Calculated properties

| compound | case | theory | remark | log₁₀ of the forward rate constant kf (s⁻¹) at 200 °C | log₁₀ of the forward rate constant kf (s⁻¹) at 300 °C | log₁₀ of the forward rate constant kf (s⁻¹) at 400 °C |
|---|---|---|---|---|---|---|
| reaction Ru(CH2CHCHCH2)(PhEt)* → Ru(cyclo[C(CHCH3)CHCHCHCHCH])(CH2CHCHCH2)* + H* on Ru(0001) precovered with 1.3 PhEt per nm² | 1.59 nm² cell, PhEt: ethylbenzene | harmonic transition-state theory on r²SCAN+rVV10//rev-vdW-DF2 | the same calculation in rev-vdW-DF2 missed its lab check on clean surfaces' barriers; an adsorbate's ring lies on the surface, and has nearly left its metal; may be too fast, as any rise to the separated fragments isn't counted | 9.0 | 9.6 | 10.1 |